{"formula": "kyanite (Al2SiO5)", "xc": "r2SCAN", "computed minimum direct energy gap [eV]": 6.77, "measured": "band gap = 9.4 eV (kyanite, 300 K, normal-incidence specular reflectance)"}
{"formula": "La3Au3Bi4", "sg": "I-43d", "case": "temperature: 900, bands: hse06, carriers: holes, doping: 19", "xc": "AMSET without the carriers' screening of phonons (r2SCAN's bands fitted to HSE06's, with spin-orbit coupling)", "p-type carrier mobility at 900 K computed with AMSET [cm²/(V s)]": 29, "AMSET-calculated p-type mobility at 900 K along the axis with the second-highest mobility [cm²/(V s)]": 29, "fraction of hole scattering due to polar phonons in the pure crystal at 900 K [%]": 93, "polar optical phonon scattering rate of holes in the pure crystal at 900 K [per ps]": 39.7, "AMSET-calculated mobility at 900 K for a hole concentration of 10¹⁹ cm⁻³ [cm²/(V s)]": 27, "AMSET-predicted p-type electrical conductivity at a carrier density of 10¹⁹ cm⁻³ and T = 900 K [S/cm]": 242}
{"formula": "tetragonal LiCuAl4", "sg": "P4/mmm", "xc": "r2SCAN", "enthalpy of formation [eV atom⁻¹]": -0.15}
{"formula": "rhombohedral Hf5ReOs4", "sg": "R-3m", "xc": "PBEsol", "K0 [GPa]": 237}
{"formula": "tetragonal AlN", "sg": "P42/mnm", "xc": "HSE06", "enthalpy of formation [eV atom⁻¹]": -1.48, "measured": "AlN (wurtzite, P63mc): formation enthalpy = -318.4 kJ/mol (300 K)"}
{"formula": "hexagonal Sc3TaN4", "sg": "P63/mmc", "xc": "PBEsol", "resistivity ρ at 300 K [micro-ohm cm]": 19.9}
{"formula": "cubic Li2PtGe", "sg": "F-43m", "xc": "r2SCAN", "calculated density [g/cm3]": 8.67, "formation energy with respect to competing phases [meV per atom]": -33, "atomization energy per atom [eV atom⁻¹]": 3.84, "density of states at the Fermi energy [per eV per atom]": 0.32}
{"formula": "(0001) trigonal Na2SO3 surface", "sg": "P-3", "xc": "r2SCAN+rVV10", "surface energy per unit area [J/m²]": 0.46}
{"formula": "orthorhombic HoCoSn", "sg": "Pnma", "xc": "r2SCAN", "Fermi speed [10⁵ m/s]": 1.90}
{"formula": "(015) orthorhombic SiO2 surface", "sg": "Immm", "xc": "r2SCAN", "electron work function [eV]": 6.15, "measured": "SiO2 (phase not stated): work function = 5 eV"}
{"formula": "(100) Ti3P-type Ta3Ge surface", "xc": "r2SCAN", "surface energy per unit area [J/m²]": 2.64}
{"formula": "cubic Ca2HgGe", "sg": "Fm-3m", "xc": "r2SCAN", "enthalpy of formation [eV atom⁻¹]": -0.67}
{"formula": "orthorhombic CuSbSe", "sg": "Pbcn", "xc": "HSE06", "computed bandgap energy [eV]": 0.53}
{"formula": "tetragonal ScNb2O", "sg": "P4/nmm", "xc": "r2SCAN", "enthalpy of formation [eV atom⁻¹]": -1.48}
{"formula": "tetragonal Mn2B", "xc": "r2SCAN", "K0 [GPa]": 219}
{"formula": "hexagonal Ti3B2S2", "sg": "P-6m2", "xc": "r2SCAN", "magnetic moment [μ_B/atom]": 0.00}
{"formula": "orthorhombic RbLuF4", "sg": "Cmcm", "xc": "r2SCAN", "K0 [GPa]": 37}
{"formula": "rhombohedral MgHf2N2S2", "sg": "R-3m", "xc": "HSE06", "computed bandgap energy [eV]": 2.54}
{"formula": "rhombohedral TeS2", "sg": "R-3m", "xc": "HSE06", "computed minimum direct energy gap [eV]": 0.89}
{"formula": "cubic Cs2Ni2Mo3O12", "sg": "P213", "case": "temperature: 300, mass of: Cs, mass: 23.0", "xc": "Boltzmann equation in r2SCAN+U, with Cs's mass set to 23", "average phonon linewidth-to-frequency ratio at room temperature from the r2SCAN+U Boltzmann transport equation with the mass of one element modified [%]": 5.00, "κC/(κP + κC) at room temperature (phonon BTE, r2SCAN+U, mass substitution on one element) [%]": 57.16, "τ_4ph⁻¹/τ_tot⁻¹ of heat-carrying modes (300 K, BTE, r²SCAN+U, modified mass for one element) [%]": 24.7, "phonon mean free path at 50% cumulative lattice thermal conductivity at room temperature (BTE, r2SCAN+U, one element's mass changed) [nm]": 26.0}
{"formula": "cubic Fe2Ni3Pt3", "sg": "Im-3m", "xc": "PBEsol", "electrical resistivity due to phonon scattering at room temperature along the least resistive direction [micro-ohm cm]": 4.53, "average transport spin polarization P (phonon scattering only) [%]": 86, "unsigned mean current spin polarisation with phonon scattering alone [%]": 86, "maximum current spin polarization in any direction (electron–phonon scattering only) [%]": 86}
{"formula": "beta-As2Te3", "sg": "R-3m", "xc": "HSE06", "n-type Fermi surface complexity factor Nv*K* from HSE06": 6.8, "effective mass m* of electrons along the axis of smallest mass from the HSE06 hybrid functional [m0]": 0.08, "largest principal electron effective mass (HSE06) [m0]": 0.28, "minimum same-k energy spacing from the lowest conduction band to the next near the conduction band minimum in HSE06 [eV]": 0.39, "assured electron complexity factor (HSE06)": 1.6, "assured electron density-of-states effective mass (HSE06) [m0]": 0.20}
{"formula": "monoclinic Cr3Te4", "xc": "r2SCAN", "calculated density [g/cm3]": 6.30, "formation energy with respect to competing phases [meV per atom]": -14, "atomization energy per atom [eV atom⁻¹]": 3.25, "density of states at the Fermi energy [per eV per atom]": 0.32}
{"formula": "LiCaAsO4", "sg": "P31c", "xc": "r2SCAN", "calculated density [g/cm3]": 3.49, "formation energy with respect to competing phases [meV per atom]": 5, "atomization energy per atom [eV atom⁻¹]": 4.89}